DFT results

am-InGaZnO<sub>4</sub>, O atom (bonded to 2 In and 1 Zn at 1.88 to 2.10 Å), non-defective cell, melt-quench realization 3 by r²SCAN with semicore states (remark: such values missed their lab check; a learned potential made the glass) => ¹⁷O NMR quadrupolar coupling parameter C_Q 5.02 MHz